Calculations on the gas-phase dissociation Ga(vinyl) → Ga + C2H3 with CCSD(T)//ωB97X-D3(BJ) (remark: not checked against measurements) yield a ΔE<sub>diss</sub>(0 K) of 3.05 eV.

Calculations on an O atom (bonded to 2 In and 2 Zn; 3.42 Å from the defect) at interstitial H (charge -1; as H on metal; nearest metals Ga at 1.6 Å, Ga at 2.1 Å, Zn at 3.3 Å, In at 3.3 Å and Ga at 3.3 Å) in am-InGaZnO<sub>4</sub> with r²SCAN (remark: not checked against measurements; a learned potential made the glass; usually not the lowest form at this charge; without the cell's charged background, about 0.2 eV higher per unit of positive charge; with the core hole its sign may differ) yield an O 1s binding energy shift in the initial-state approximation, relative to the O mean in the pristine film of -0.46 eV and a defect-induced initial-state shift in the O 1s binding energy of the same atom of 0.00 eV.

Calculations on rock salt Al0.67Sc0.33N with Be on 6.25% of the cation sites and compensating vacancies on 2.08% of the N sites (stress-free, one quasi-random Al29Sc16Be3N47 cell) with r²SCAN (remark: not checked against measurements) yield an a lattice parameter of 4.222 Å.

Calculations on the gas-phase ion-pair formation e⁻ + GeH2(PMe3) → GeH(PMe3)⁺ + H⁻ + e⁻ with CCSD(T)//ωB97X-D3(BJ) (remark: not checked against measurements) yield a thermochemical threshold E<sub>th</sub>(0 K) of 8.40 eV.

With r²SCAN ΔSCF, we obtain for a Zn atom (neighbours O at 1.89, 1.95 and 2.01 Å; H at 1.64 Å; nearest metal Zn at 3.06 Å; 1.64 Å from the defect) at interstitial H (charge -1; as H on metal; nearest metals Zn at 1.6 Å, Zn at 1.8 Å, Zn at 1.9 Å, Zn at 3.3 Å and Zn at 3.4 Å) in amorphous Ga-Zn-O with Ga:Zn = 1:5 (remark: not checked against measurements; a learned potential made the glass; usually not the lowest form at this charge; without the cell's charged background, about 0.2 eV higher per unit of positive charge) a Zn 2p chemical shift in binding energy, referenced to the average of all Zn sites in the defect-free film of -0.10 eV.

With LDA, we obtain for a stack of α-In2Se3-type In2S3 (fourfold side down), α-In2Se3-type In2S3 (fourfold side down) and α-In2Se3-type In2S3 (fourfold side up) (bottom to top) in AbBcA BcCaB CbAaC stacking (sites lettered from the bottom, anions in capitals) (remark: not checked against measurements; rough, as the gap is nearly or fully closed) a VBM relative to the vacuum level above of -5.426 eV and a conduction band edge with respect to the vacuum level above the slab of -5.558 eV.

With scalar-relativistic LDA, we obtain for the isolated neutral P–Cs diatomic system (lowest electronic state found, classical scattering by the repulsive part of the potential, by centre-of-mass energy) (remark: not checked against measurements) a momentum transfer cross-section σ<sub>mt</sub> at a collision energy of 100 eV of 4.67 Å², a momentum transfer cross-section σ<sub>mt</sub> at a collision energy of 300 eV of 2.72 Å², a momentum transfer cross-section σ<sub>mt</sub> at a collision energy of 1000 eV of 1.33 Å² and a momentum transfer cross-section σ<sub>mt</sub> at a collision energy of 3000 eV of 0.631 Å².

With scalar-relativistic ωB97M-V, we obtain for the isolated neutral Tc–Te diatomic system (lowest electronic state found, head-on collision, by centre-of-mass energy) (remark: not checked against measurements) a classical turning point at 1 eV of 1.972 Å, a classical turning point at 3 eV of 1.893 Å, a classical turning point at 10 eV of 1.727 Å, a classical turning point at 30 eV of 1.512 Å, a classical turning point at 100 eV of 1.230 Å and a classical turning point at 300 eV of 0.965 Å.

With CCSD(T)//ωB97X-D3(BJ), we obtain for gaseous BMe2(NH2) (name: aminodimethylborane) (remark: not checked against measurements) an adiabatic IE of 9.78 eV.

Calculations on the gas-phase dissociation AlMe(dmae)⁺ → Al(dmae) + CH3⁺ (dmae: 2-dimethylaminoethoxo) with ωB97M-V//ωB97X-D3(BJ) (remark: not checked against measurements) yield a ΔE<sub>diss</sub>(0 K) of 6.68 eV.

Calculations on gaseous LaCl3(OMe2)⁻ (doublet, anion of: trichloro(dimethyl ether)lanthanum) with ωB97X-D3(BJ) yield a zero-point energy correction of 2.298 eV.

With transition-state theory on ωB97M-V//r²SCAN+rVV10, we obtain for the reaction O-H* + MoOCl4 → O-MoOCl3* + HCl on amorphous TiO<sub>2</sub> with 4.1 OH/nm² (1.46 nm² cell, gas at 10 Pa) (remark: r2SCAN+rVV10 missed its lab check on sticking probabilities; a lower path may exist; one patch of a glass that a learned potential made; with estimated vibrations) an activation energy of the reaction from the adsorbed state, from the local Arrhenius slope at 250 °C of 0.64 eV, a base-10 logarithm of the unimolecular rate constant from the adsorbed state in s⁻¹ at 250 °C of 6.5, a log k<sub>b</sub> (base 10, backward reaction, s⁻¹) at 250 °C of 5.2 and a log10 of the reaction probability per impingement at T = 250 °C of -0.4.